Calculated properties

With DD-RSH-CAM, we obtain for P on N's site in wurtzite InN (P63mc) (remark: this charge state isn't settled) a shortest P–In separation, defect charge +1 of 2.44 Å and a P displacement from the ideal lattice site, charge state +1 of 0.07 Å.